GGA-PBE predicts that PtFeLaGe<sub>2</sub> (space group I-4m2, tetragonal) (on the lattice of LaFePtSi2) has a calculated band gap of 0.0 eV.